r²SCAN+rVV10 run on Ca3Ga2As2Te2 [R-3m] finished: calculated E_g = 0.2 eV
HSE run on Mn4O4(HF)2(H5O2)(OH)4F5 [P-1] finished: calculated E_g = 2.6 eV
r²SCAN run on CuAlSn2P4 [I-4] finished: calculated E_g = 1.0 eV
r²SCAN+U+rVV10 run on Cu5CdSi8O20(OH)4 [P-1] finished: calculated E_g = 2.3 eV
r²SCAN run on PbSb2O6-type CaSb2O6 [P-31m] finished: calculated E_g = 3.7 eV; vs observed: band gap 3.6 eV (layered structure)
r²SCAN run on VO [Pmmn] finished: calculated E_g = 1.6 eV
HSE run on SrBi2O4 [C2/m] finished: calculated E_g = 3.7 eV
HSE run on Ag2BeSiSe2S2 [P1] finished: calculated E_g = 2.9 eV
r²SCAN run on HfRhAs [P63mc] finished: calculated E_g = 0.0 eV
HSE run on LaSb3S6 [P2_1/c] finished: calculated E_g = 2.3 eV
HSE run on PdO2 [Pnma] finished: calculated E_g = 2.2 eV
HSE run on BeSiN2 [Pca21] finished: calculated E_g = 5.8 eV